Computed values

compound  symmetry  case  method  remark  result
cubic tantalum(IV) carbide (TaC)  Fm-3m, cubic  vacancy-mediated Co diffusion, on the C sublattice, in a pair with one C vacancy  RPBE on r²SCAN geometries  not checked against measurements; activation energies built on it missed their lab check  migration barrier (in all three dimensions) 2.38 eV; top of the highest hop in which the guest moves (above the lowest guest-vacancy pair) 1.64 eV
bare Ru(0001) slab  -  C atom (bonded to 3 H and N; one of 4 alike) of intact adsorbed Hf(NEtMe)4, surface concentration Γ = 0.63 nm⁻²  RPBE ΔSCF on r²SCAN+rVV10 geometries  its lab check passed, but had no case like this  core-level C 1s binding energy (from the Fermi level, calibrated to one measured line) 285.32 eV
C–N pair (neutral atoms, isolated)  -  most stable electronic state found, E = 0 for the dissociated atoms  scalar-relativistic CCSD(T)  not checked against measurements  interaction energy (0.25 Å apart) 661.5 eV; interaction energy (0.3 Å apart) 445.0 eV; interaction energy (0.35 Å apart) 315.5 eV; interaction energy (0.4 Å apart) 233.3 eV; interaction energy (0.45 Å apart) 176.3 eV; interaction energy (0.5 Å apart) 131.0 eV
amorphous SiO2 with 4.1 OH/nm²  -  reaction O-H* + RuO4 → O-RuO3(OH)* at a full inhibitor layer of HCOOH (bound by HCOOH + OH* → CHO2* + H2O; 4.1 per nm²), less one molecule per cell,, simulation cell cross-section 1.45 nm²  rev-vdW-DF2//r²SCAN+rVV10  not checked against measurements; one patch of a glass that a learned potential made; the slab has a lower form  transition-state energy (relative to the separated reactants) 1.14 eV; activation barrier (from the adsorbed state) 1.63 eV; shift of the transition-state energy by the inhibitor (inhibited less uninhibited surface, each at its best site) 0.43 eV; reaction energy (from the separated reactants to the adsorbed products) 0.99 eV
TaSi2  P6222  As on Si's site at the stacking fault on (0001), with a shift of 1/6[2-1-10]  PBEsol on r²SCAN geometries  not checked against measurements  segregation energy (on the site nearest the fault plane, negative if bound) -0.139 eV; segregation energy (on the lowest site near the fault, negative if bound) -0.271 eV
one Ir adatom on strained Mo(110) (ε_xx = ε_yy = +1.5%)  -  -  r²SCAN+rVV10  this method missed its lab check on metal adatoms  adsorption energy from the free atom (negative if bound) -7.474 eV
bare Cu(111) slab  -  O atom (in C8H8O2Ru; bonded to C; one of 2 alike) of reacted tricarbonyl(1,3-cyclohexadiene)ruthenium (split into C8H8O2Ru (on Cu) and CO (on Cu)), surface concentration Γ = 1.14 nm⁻²  r²SCAN+rVV10  other products may be lower  bond length O-C 1.16 Å; height above the adsorbate-free surface's top heavy atom 2.8 Å
PH3 adsorbed on bare TiN(111), ending in Ti  -  coverage 1.08 per nm², intact  r²SCAN+rVV10  the slab's magnetism is unchecked; the slab's magnetism is probably much exaggerated; at best metastable, as a reacted form is lower in r2SCAN+rVV10  net Bader charge on the adsorbate -1.02 e; work function change on adsorption -0.11 eV; magnitude of the adsorbate's Hirshfeld spin moment 0.04 μB
amorphous In-Ga oxide (In:Ga = 1:1)  -  In atom (bonded to 5 O; to 6 O without the defect; 2.29 Å from the defect) at an O vacancy (charge +2; the missing O was bonded to 1 In and 2 Ga; nearest metals Ga at 1.8 Å, In at 2.3 Å, Ga at 2.7 Å, Ga at 2.8 Å and In at 3.2 Å)  r²SCAN  not checked against measurements; a learned potential made the glass; includes a lasting rearrangement of the glass; without the cell's charged background, about 0.2 eV higher per unit of positive charge; with the core hole its sign may differ  initial-state In 1s binding-energy shift (relative to its element's mean in the defect-free film) 0.02 eV; initial-state In 1s binding-energy shift (relative to the same atom without the defect) 0.11 eV
W(110) (clean surface)  -  reaction HfCp(NMe2)3 → C11H22HfN3* + H* (by C-H scission; HfCp(NMe2)3 = (cyclopentadienyl)tris(dimethylamido)hafnium) at a full inhibitor layer of butanoic acid (bound by nPrCOOH → C4H7O* + O* + ½ H2; 4.0 per nm²), lateral cell area 1.48 nm², under 10 Pa of gas  transition-state theory on r²SCAN+rVV10  not checked against measurements; with estimated vibrations  Arrhenius activation energy of the reaction from the adsorbed state (250 °C) 0.80 eV; log10 of the prefactor of the reaction from the adsorbed state in s⁻¹ (250 °C) 8.2; log10 of the rate constant of the reaction from the adsorbed state in s⁻¹ (250 °C) 0.5; log10 of the reaction probability per collision (250 °C) -9.7
reduced-density amorphous InGaZnO4 (ρ = 5.53 g cm⁻³)  -  O atom (bonded to 1 In, 1 Ga and 1 Zn; 3.78 Å from the defect) at interstitial H (charge -1; as a hydroxyl; nearest metals Ga at 2.3 Å, Ga at 2.4 Å, Ga at 3.0 Å, Ga at 3.0 Å and Ga at 3.1 Å)  LAK on r²SCAN geometries  such values missed their lab check; a learned potential made the glass; metals trap two of the electrons, and in HSE06 such forms are almost never as stable as charge +1; includes a lasting rearrangement of the glass  quadrupole coupling C_Q of ¹⁷O 4.89 MHz
wurtzite gallium mononitride  -  substitutional Mg impurity at the Ga site, charge 0, spin 1/2, about C1 symmetry, nucleus: N with 3 Ga at 1.90 to 1.91 Å and 1 Mg at 2.05 Å, with the most spin, mean of 2 alike  PBEsol on HSE06 geometries  may not be the lowest state of this charge; the cell is far too small for this state; not a gapped ground state in this method  isotropic ¹⁴N hyperfine coupling a 0.73 MHz; axial ¹⁴N hyperfine coupling b (A∥ = a + 2b) 1.49 MHz; quadrupole coupling eQVzz/h of ¹⁴N -1.69 MHz; net spin on the atom (in its Voronoi cell) 0.037 electrons
polar o-phase (Pca21) HfO2 (001) film with 6 layers of metal ions and vacuum on both sides  -  polar axis: c, cell: 1×2 (52 Å²), adsorbates per cell: 2 OH⁻ on the positive face and 2 H⁺ on the negative, doping per cell: 1 Ti_Hf, dopant position: outermost cation layer of the negative face  PBEsol on r²SCAN+rVV10 geometries  not checked against measurements; sensitive to the arrangement of H  change on doping in the vacuum-level step (polarization's positive face minus polarization's negative face) -0.02 eV
the gas-phase dissociation SnBr3I⁺ → SnBr2I⁺ + Br  -  -  ωB97M-V//ωB97X-D3(BJ)  not checked against measurements  dissociation energy at 0 K 1.16 eV
hydrogen interstitial in the subsurface region of Rh(100)  -  1.7 H atoms/nm², lowest-energy site within 2.15 Å below the surface  BEEF-vdW on rescaled rev-vdW-DF2 geometries  the same calculation in rev-vdW-DF2 missed its lab check on pure metals  absorption energy (H taken from gaseous ½ H2, negative if exothermic) 0.49 eV; energy relative to H on the surface 0.79 eV
Ga-Zn-O in the amorphous phase (Ga:Zn at. ratio 5:1)  -  H on metal at an O vacancy holding two H (charge 0)  HSE06 on r²SCAN geometries  such values missed their lab check, which had only other elements; a learned potential made the glass  size of the quadrupole coupling C_Q of ²H (mean over 4 sites) 0.082 MHz; size of the quadrupole coupling C_Q of ²H (lowest of 4 sites) 0.071 MHz; size of the quadrupole coupling C_Q of ²H (highest of 4 sites) 0.093 MHz; scatter (1σ) of the size of the quadrupole coupling C_Q of ²H (over 4 sites) 0.011 MHz
cubic gold dialuminide (AuAl2)  Fm-3m, cubic  bound C–vacancy pair, with the vacancy on the Au site,  RPBE on rescaled r²SCAN geometries  not checked against measurements  log10 of the vacancies per host atom needed to trap half of the C (100 °C) -30.9; log10 of the vacancies per host atom needed to trap half of the C (400 °C) -17.9; log10 of the vacancies per host atom needed to trap half of the C (800 °C) -11.9
Be-doped InAs (F-43m, 2.8×10²⁰ cm⁻³, 1.56% of In sites substituted)  -  periodically arranged neutral impurities, cell dimensions from r2SCAN+rVV10 for the undoped crystal, no spin-orbit interaction  LAK on r²SCAN geometries  not checked against measurements  number of free holes per dopant 1
S-doped InP (F-43m, 3.1×10²⁰ cm⁻³, 1.56% of P sites substituted)  -  periodically arranged neutral impurities, cell dimensions from r2SCAN+rVV10 for the undoped crystal, no spin-orbit interaction  LAK on r²SCAN geometries  the same calculation in HSE06 missed its lab check; the Fermi level is uncertain; the sampled k-points may miss some valleys  Fermi level above the valence band edge 2.316 eV; rise of the absorption edge 0.798 eV
the gas-phase ion-pair formation e⁻ + Si(OH)3(OMe) → Si(OH)3⁺ + OCH3⁻ + e⁻  -  -  CCSD(T)//ωB97X-D3(BJ)  not checked against measurements  thermochemical threshold energy at 0 K 10.56 eV
suspended 4-cation-layer-thick TiO2 membrane cut parallel to the (101) plane of anatase (I41/amd)  -  2 adsorbed HF per face in a 2×1 cell (39 Å²)  LDA on r²SCAN+rVV10 geometries  not checked against measurements  surface energy (mean of both faces, relative to the crystal and free HF at 0 K) -0.46 J/m²; energy change from the bare film (per HF taken up, negative if favorable) -1.499 eV
In-Zn-O in the amorphous phase (In:Zn at. ratio 1:2)  -  interstitial H (charge 0; as H on metal; nearest metals Zn at 1.7 Å, In at 2.4 Å, Zn at 2.8 Å, In at 2.9 Å and Zn at 3.1 Å)  HSE06 on r²SCAN geometries  not checked against measurements; a learned potential made the glass; the structure isn't a minimum in HSE06; this form is never the stable one in HSE06  standard deviation of the whole ESR pattern from In, Ga and H hyperfine splittings 20.8 mT; standard deviation of the whole ESR pattern from In, Ga and H hyperfine splittings (without the nucleus that adds most) 14.3 mT; participation ratio of the spin (as a share of a cell of about 160 atoms) 0.038
the reaction MoO2(NH)Cl* → MoO2Cl* + NH* on Mo/N-terminated β-Mo2N(001)  -  -  harmonic transition-state theory on RPBE//rev-vdW-DF2  the program warned about an electronic state  log10 of the forward rate constant in s⁻¹ (200 °C) 2.7; log10 of the forward rate constant in s⁻¹ (300 °C) 4.5; log10 of the forward rate constant in s⁻¹ (400 °C) 5.8
amorphous La2O3 network  -  one H2O molecule, most stable site in a single supercell, center 2.45 Å from the nearest unperturbed host atom, shortest guest–host distance d(H–O) = 1.51 Å  PBE0-D3(BJ) on r²SCAN+rVV10 geometries  not checked against measurements; a learned potential made the glass; bonds of the glass change; for the intact gas, which may also react with the glass; the energy may include a settling of the glass  solution energy (from the free gas, negative if bound) -0.91 eV